First-principles data

[RPBE//rev-vdW-DF2] reaction Ru(CH3)Cp(CO)2(g) + 6 (CH3)2NNH2(g) → Ru(s) + 6 CH3NCH2(g) + 6 HCN(g) + 2 CO(g) + 10 H2(g) (remark: this method missed its lab check, putting depositions too far uphill): reaction energy from total electronic energies = 9.84 eV, reaction Gibbs energy at 200 °C with all gaseous species at partial pressures of 1 bar = -4.88 eV, reaction Gibbs energy at 300 °C with all gaseous species at partial pressures of 1 bar = -7.32 eV, reaction Gibbs energy at 400 °C with all gaseous species at partial pressures of 1 bar = -9.79 eV